First-principles data

C2H6O (Pc) / r2SCAN+rVV10 / G 5.3 GPa / elastic modulus (E) 13.7 GPa / Poisson's coefficient ν 0.29 / density 1.12 g/cm^3 / hydrostatic bulk modulus 10.1 GPa / universal elastic anisotropy (AU) 1.2
ScNpO4 (Cmmm) / DFT-r2SCAN / Np spin moment magnitude (with SOC) 1.65 μB